{"compound": "ScPtAl", "space_group": "Pnma", "method": "r²SCAN", "net magnetic moment [μB/atom]": 0.00}
{"compound": "BeMnAlO₄", "space_group": "P2₁/c", "method": "r2SCAN+U", "net magnetic moment [μB/atom]": 0.00}